Task: estimate the vdW-DF2 result for cubic Laves phase Zn$_{2}$Zr.
Answer: Zr spin moment 0.50 μ_B

Task: estimate the revTPSS result for AuBe5-type Ni$_{5}$Zr.
Answer: Zr spin moment 0.02 μ_B and Ni spin moment 0.36 μ_B

Task: estimate the revPBE result for cubic Laves phase Co$_{2}$Zr.
Answer: Zr spin moment 0.19 μ_B and Co spin moment 0.72 μ_B